Calculated properties

According to r²SCAN, Zn substituting for Si near the a-SiO2/a-InGaZnO4 interface (4-coordinated site (all O) in amorphous SiO2, 1.0 Å away from interface 1) (remark: one site in one model; includes a wider rearrangement of the stack; involves a charge at which the stack's own anions bond to each other; not converged with the cell's size; the same calculation in HSE06 missed its lab check) has a transition level above valence band of amorphous InGaZnO4 (+2/+1) of 0.14 eV and a transition level above valence band of amorphous InGaZnO4 (+1/-2) of 0.65 eV.